compound  system  functional  remark  estimated final outward KE of ejected Mo following a recoil of 9.333 eV [eV]  estimated final outward KE of ejected Mo following a recoil of 11.99 eV [eV]
bare Mo(211) surface  recoil ejection of Mo from the surface, 0 K, 0.97 nm² cell, Mo kicked outward along the normal, 12 Mo-Mo bonds to the surface, 1.05 Å below the topmost atom  r²SCAN molecular dynamics  not checked against measurements  0.43  3.18